formula  space group  theory  result
MgMn4Se5  I-4, no. 82  HSE06  maximum local magnetic moment 4.40 μ_B; μ0M 0.00 T; magnetic energy difference ΔE = E_other − EFM (lowest-energy other order) -64 meV per magnetic atom
UPt2  Cmcm  PBE  maximum local magnetic moment 1.40 μ_B; μ0M 0.00 T; Fermi-level spin polarization magnitude 0.0 %; magnetic energy difference ΔE = E_other − EFM (lowest-energy other order) -26 meV per magnetic atom